HSE06 predicts that a C vacancy near the nitrided SiO2/4H-SiC interfaces on both polar faces (3.8 Å into the 4H-SiC from interface 1, the Si face, (0001), of 4H-SiC against nitrided SiO2, at a site bonded to 4 Si) (remark: one site in one model; this method missed its lab check) has an effective correlation energy U (charge +1) of 0.13 eV, an effective correlation energy U (charge 0) of 1.09 eV and an effective correlation energy U (charge -1) of -0.18 eV.